Simulation summary

compound  space group  case  method  remark  result
Au₃In₃Sb  R3̄  Cd replacing In (Cd_In), 1 in 12  HSE06  doubtful: it includes the strain energy of another functional's geometry  substitution energy 0.03 eV
enargite-type Cu₃PSe₄  -  Zr replacing Cu (Zr_Cu) (site 1 of 2), 1 in 12  SOGGA  -  calculated gap between filled and empty levels 0.000 eV
Hf₄Sb₂AsP  P3̄m1  (112̄0) surface plane, 9.5 Å film  HSE06  doubtful: it includes the strain energy of another functional's geometry  surface energy 1.58 J/m2
Hf5MoRu4  P4/mmm  (101) surface, 9.5 Å film  PET-OMAD-S (machine-learned potential)  -  surface energy 2.82 J/m2
SrIr₂Si₂  P4/nmm  -  r²SCAN  -  formation energy -0.88 eV/atom
Ga₂NP  Cm  (010) surface plane, 5.3 Å film  HSE06  -  calculated smallest direct gap 1.783 eV
MnSn2SbO8  Cmmm  neutral O vacancy (next to 1 Mn, 1 Sb and 1 Sn), 24-atom cell  r²SCAN  -  density of states within about 0.4 eV of the Fermi level 0.044 states/eV per atom; spin polarisation near the Fermi level 99.74 %; net spin moment of the cell 8 μB; largest spin moment on one atom 3.467 μB
WCo  R3̄m  (112̄0) surface plane, 8.0 Å film  PBEsol  -  net magnetic moment 0.28 μB/atom